Calculated properties

| formula | case | functional | remark | energy relative to the wurtzite phase [meV per formula unit] |
|---|---|---|---|---|
| ZnO in the flat-layer P6_3/mmc-type hexagonal structure (planarity imposed), 25% of cation sites occupied by Sr | zero stress, one Zn₃₆Sr₁₂O₄₈ special quasirandom structure (SQS) | GGA-PBEsol | not checked against measurements | 138.2 |
| zinc blende GaN with Ca on 16.7% of the cation sites and Hf on 16.7% of the cation sites | stress-free, one quasi-random Ga32Ca8Hf8N48 cell | GGA-PBEsol | not checked against measurements | 43.1 |
| sphalerite-structure AlN:Sc (41.7 at.% of cations) | zero stress, one Al₂₈Sc₂₀N₄₈ special quasirandom structure (SQS) | r²SCAN+rVV10 | not checked against measurements | 51.9 |
| Zn-V co-doped h-BN-like AlN (4.17% Zn, 2.08% V of cation sites), constrained to be planar | zero stress, one Al₄₅Zn₂VN₄₈ special quasirandom structure (SQS) | r²SCAN+rVV10 | not checked against measurements | 209.0 |